Simulation summary

NiBi2PbO6 in R3 was studied in DFT-PBEsol, where its formation energy equals -1.0 eV/atom. In₃ScO₆ in #8 was studied in SevenNet-l3i5 (machine-learned potential), where its formation energy equals -2.0 eV/atom. titanium orthosilicate (TiSiO₄) in #216 was studied in SevenNet-0 (machine-learned potential), where its formation energy equals -3.0 eV/atom. Within DFT-PBEsol, CdHgS2 in P3m1 (P3m1 order with 33% unlike pairs) is found to have a formation energy of -0.4 eV/atom. Within DFT-PBE, CuAu-ordered GaInSb₂ is found to have a formation energy of -0.1 eV/atom. Ti₂SrPbO₆ in #38 was studied in SevenNet-l3i5 (machine-learned potential), where its formation energy equals -2.7 eV/atom. Cu2AsF in P-4m2 was studied in DFT-PBEsol, where its formation energy equals -0.4 eV/atom. Within PET-OMAD-S (machine-learned potential), Ge₂Bi₂STe₄ in #8 is found to have a formation energy of -0.1 eV/atom. Within WC, NiPtGe in #6 (remark: doubtful: it includes the strain energy of another functional's geometry) is found to have a formation energy of -0.3 eV/atom. Sc₂CaSi₂O₈ in #165 was studied in PW91 (remark: doubtful: it includes the strain energy of another functional's geometry), where its formation energy equals -3.1 eV/atom. aluminum antimonide (AlSb) in #63 was studied in DFT-r2SCAN, where its formation energy equals 0.0 eV/atom. As measured, AlSb (F-43m) has a formation enthalpy of -50.2 kJ/mol. SiC in R-3m was studied in PBE+D4, where its formation energy equals 0.0 eV/atom. As measured, SiC (phase not stated) has a formation enthalpy of -65.3 kJ/mol (298 K, marked uncertain).